Simulation summary

According to DFT-HSE06, BaCo3O6 (C2/m) has an ion-clamped dielectric constant of 5.03, an optical index n of 2.24, an optical anisotropy Δn of 0.607, a below-gap reflectance of 0.147 and an electronic polarizability of 17.4 Å³ per formula unit. According to r2SCAN+U and HSE06, ZnNiSi2O6 (C2/c) has an ion-clamped dielectric constant of 3.04, an ionic dielectric constant of 4.02, an optical index n of 1.74, an optical anisotropy Δn of 0.043, a below-gap reflectance of 0.074 and an electronic polarizability of 10.4 Å³ per formula unit. According to DFT-HSE06, simmonsite Na2LiAlF6 has an ion-clamped dielectric constant of 1.87, an optical index n of 1.37, an optical anisotropy Δn of 0.001, a below-gap reflectance of 0.024 and an electronic polarizability of 5.57 Å³ per formula unit. At the r2SCAN+U and HSE06 level, La3MnGa5O14 (P321) shows an ion-clamped dielectric constant of 3.90, an optical index n of 1.97, an optical anisotropy Δn of 0.042, a below-gap reflectance of 0.107, an electronic polarizability of 34.9 Å³ per formula unit and a maximum polar-mode LO frequency ω_LO of 763 cm-1. According to DFT-r2SCAN, In2SnMoO8 (Cmmm) (remark: has imaginary modes) has an ion-clamped dielectric constant of 5.36, an optical index n of 2.32, an optical anisotropy Δn of 0.340, a below-gap reflectance of 0.157, an electronic polarizability of 20.9 Å³ per formula unit and a maximum polar-mode LO frequency ω_LO of 799 cm-1. At the DFT-HSE06 level, Ba3Zn6Si4TeO20 (C2/m) shows an ion-clamped dielectric constant of 3.07, an optical index n of 1.75, an optical anisotropy Δn of 0.030, a below-gap reflectance of 0.075 and an electronic polarizability of 44.0 Å³ per formula unit. According to r2SCAN and r2SCAN+rVV10, KNdSiS4 (P2_1) has an ion-clamped dielectric constant of 4.40, an ionic dielectric constant of 4.92, an optical index n of 2.10, an optical anisotropy Δn of 0.258, a below-gap reflectance of 0.126 and an electronic polarizability of 22.2 Å³ per formula unit. At the DFT-HSE06 level, K3TaF8 (P63mc) shows an ion-clamped dielectric constant of 2.07, an optical index n of 1.44, an optical anisotropy Δn of 0.004, a below-gap reflectance of 0.033 and an electronic polarizability of 11.5 Å³ per formula unit. According to DFT-HSE06, GaPSe4 (P2_1/c) has an ion-clamped dielectric constant of 5.80, an optical index n of 2.41, an optical anisotropy Δn of 0.227, a below-gap reflectance of 0.171 and an electronic polarizability of 23.3 Å³ per formula unit. At the r2SCAN and r2SCAN+rVV10 level, Zn(HSeO3)2·2H2O (P2_1/c) shows an ion-clamped dielectric constant of 2.95, an ionic dielectric constant of 3.28, an optical index n of 1.72, an optical anisotropy Δn of 0.097, a below-gap reflectance of 0.070 and an electronic polarizability of 16.3 Å³ per formula unit. According to r2SCAN and r2SCAN+rVV10, BaSrMgSbP (Cmc2_1) has an ion-clamped dielectric constant of 8.01, an ionic dielectric constant of 6.73, an optical index n of 2.83, an optical anisotropy Δn of 0.047, a below-gap reflectance of 0.228 and an electronic polarizability of 26.7 Å³ per formula unit. According to DFT-r2SCAN, Sr2La2O5 (Cmce) has an ion-clamped dielectric constant of 4.23, an ionic dielectric constant of 25.9, an optical index n of 2.06, an optical anisotropy Δn of 0.074, a below-gap reflectance of 0.119 and an electronic polarizability of 17.8 Å³ per formula unit. According to r2SCAN and HSE06, AgPd2F5 (C2/m) has an ion-clamped dielectric constant of 3.23, an optical index n of 1.80, an optical anisotropy Δn of 0.070, a below-gap reflectance of 0.081, an electronic polarizability of 11.7 Å³ per formula unit and a maximum polar-mode LO frequency ω_LO of 559 cm-1. According to DFT-HSE06, NiFe5O8 (C2/m) has an ion-clamped dielectric constant of 5.84, an optical index n of 2.42, an optical anisotropy Δn of 0.182, a below-gap reflectance of 0.172 and an electronic polarizability of 21.8 Å³ per formula unit. According to DFT-HSE06, K2Na(NH2)3 (P42/m) has an ion-clamped dielectric constant of 2.37, an optical index n of 1.54, an optical anisotropy Δn of 0.013, a below-gap reflectance of 0.045 and an electronic polarizability of 11.3 Å³ per formula unit. At the DFT-HSE06 level, Sr5CaAl2O8F2 (Fmm2) shows an ion-clamped dielectric constant of 3.10, an optical index n of 1.76, an optical anisotropy Δn of 0.006, a below-gap reflectance of 0.076 and an electronic polarizability of 24.4 Å³ per formula unit.